DFT results

Calculations on the (010) surface of ScInAl2O6 [Pna21] with DFT-r2SCAN yield a surface formation energy of 1.46 J/m^2.

Calculations on K2Y2Sc10Ge3S12 [C2/m] with DFT-r2SCAN yield a net magnetization of 0.00 μB/atom.

Calculations on GeWO4 [C2/m] with QSGW with the vertex yield a vertex-corrected QSGW band gap of 1.57 eV and a lowest direct QP bandgap (QSGW incl. vertex correction) of 2.06 eV.

With DFT-r2SCAN, we obtain for ZrCu4Al [F-43m] a shear modulus of elasticity of 47 GPa and a modulus of elasticity of 128 GPa.

Calculations on CsK5Mg6F18 [Cmcm] with r²SCAN+rVV10 yield a volume of 13.0 Å3/atom.

With DFT-HSE06, we obtain for Bi4AuMo2ReO16 [P2] a computed E_gap of 0.36 eV.

With DFT-r2SCAN, we obtain for BiSc2SbO6(2-1-13) [R3] a surface formation energy of 0.98 J/m^2.

Calculations on Nd3As3Se2 [C2/m] with r²SCAN+rVV10 yield a volume of 25.6 Å3/atom.

With r²SCAN+rVV10, against HSE06's band edges, we obtain for Be on Al's site in ZnAl6As4Se4 [P-421m] a trap depth of the deepest defect level, relative to the nearest band edge of 0.10 eV and a dopant acceptor level above the VBM of 0.10 eV.

With r²SCAN+rVV10, we obtain for Rb2HgCd2Te4(010) [I222] a surface formation energy of 0.28 J/m^2.

Calculations on Lu16NiTi15O56 [R-3m] with DFT-HSE06 yield a computed energy gap including spin-orbit interaction of 3.04 eV.

With DFT-PBEsol, we obtain for Cs3LaIrO6 [R-3c] a heat of formation of -1.74 eV/atom.

With DFT-r2SCAN, we obtain for Na3SrNb4O12 [P4_2mc] a ρ of 4.92 g/cm^3, a signed distance to the hull of all other phases (positive above) of -8 meV atom⁻¹, a cohesive energy per atom of 6.10 eV/atom and an electronic DOS g(EF) of 0.17 per eV per atom.

With DFT-r2SCAN, we obtain for LuNi4Ag [F-43m] a volume of 13.4 Å3/atom.

With DFT-r2SCAN, we obtain for Sc2IrCu [Fm-3m] a heat of formation of -0.74 eV/atom.

Calculations on Zr2MnFeSi2 [Pmc21] with DFT-r2SCAN yield a volume of 15.7 Å3/atom.

With r²SCAN+rVV10, we obtain for ordered RuSe1.5S0.5 [P2_1] a volume of 16.9 Å3/atom.

With r²SCAN+rVV10, we obtain for BaGeF6 (barium hexafluorogermanate) [R-3m] a hole self-trapping energy of 1.28 eV, an energy of the self-trapped hole level above the valence band maximum of 3.44 eV and a hole polaron hopping barrier of 0.05 eV.

Calculations on Ca7Sc2O10(001) [Cmcm] with DFT-r2SCAN yield a surface formation energy of 0.98 J/m^2.

Calculations on CsLa4Ni9ZnGe10 [Cc] with DFT-r2SCAN yield a heat of formation of -0.58 eV/atom.

With DFT-r2SCAN, we obtain for Zn2TeO5(110) [Cmcm] a surface formation energy of 0.84 J/m^2.

With DFT-r2SCAN, we obtain for MgGa2SnN4 [Pmn21] a ρ of 5.58 g/cm^3 and a cohesive energy per atom of 4.26 eV/atom.

With DFT-r2SCAN, we obtain for Tb2Ge2O7 (terbium pyrogermanate) [C2/m] (remark: 4f moments left out) a net magnetization of 0.00 μB/atom.

With r²SCAN+rVV10, we obtain for Hf3Zr3O10Se2 [P2_1/c] a volume of 12.6 Å3/atom.